DFT results

According to rev-vdW-DF2, tetragonal LaPtGa3 [I4mm, No. 107] has a density of states within about 0.2 eV of the Fermi level of 0.440 states/eV per atom.
At the DFT-PBEsol level, trigonal Sc3N2 [P-3m1, No. 164] (+1% (0001) biaxial strain) shows a density of states within about 0.2 eV of the Fermi level of 0.310 states/eV per atom, an energy relative to the unstrained cell of 3.075 meV/atom and a mean in-plane stress, positive in tension of 3.492 GPa.
At the DFT (LDA) level, tetragonal Mg4AlSn [P4/mmm, No. 123] shows a density of states within about 0.2 eV of the Fermi level of 0.324 states/eV per atom.
At the optPBE-vdW level, tetragonal ordered Cd0.5Zn0.5GeBi2 [I-4, No. 82] shows a density of states within about 0.2 eV of the Fermi level of 0.164 states/eV per atom.
According to DFT-r2SCAN, tetragonal HfAu4 [I4/m, No. 87] (uniaxial strain ∥ [001]: +1%, transverse dimensions constant) has a density of states within about 0.2 eV of the Fermi level of 0.266 states/eV per atom.
According to DFT (LDA), hexagonal ScNiAl [P6_3/mmc, No. 194] has a density of states within about 0.2 eV of the Fermi level of 0.572 states/eV per atom.
At the DFT-r2SCAN level, tetragonal Hf2PdCu [P4/mmm, No. 123] shows a density of states within about 0.2 eV of the Fermi level of 0.855 states/eV per atom, a mean Fermi velocity of 3.460 10⁵ m/s, a Drude plasma energy (mean over directions) of 4.562 eV, a Drude plasma energy (in the basal plane) of 4.556 eV, a Drude plasma energy (along c) of 4.575 eV and a resistivity times mean free path, ρλ (mean over directions) of 9.905 10⁻¹⁶ Ω m².
At the DFT-PBEsol level, Au2Cu2SnSb [I4mm] (+2% biaxial strain in the (001) plane, other dimensions held) shows a density of states within about 0.2 eV of the Fermi level of 0.312 states/eV per atom and a mean in-plane stress, positive in tension of 3.762 GPa.
According to HISS, hexagonal RhP [P6_3/mmc, No. 194] has a density of states within about 0.2 eV of the Fermi level of 0.410 states/eV per atom and a mean Fermi velocity of 7.695 10⁵ m/s.
According to OFR2, AlB2-type ScB2 has a density of states within about 0.2 eV of the Fermi level of 0.298 states/eV per atom and a mean Fermi velocity of 6.073 10⁵ m/s.
At the DFT (LDA) level, Au3ZnAl2 [P4/mmm] shows a density of states within about 0.2 eV of the Fermi level of 0.270 states/eV per atom.
According to DFT-HSE06, NbTiAl [Imma] has a density of states within about 0.2 eV of the Fermi level of 0.700 states/eV per atom.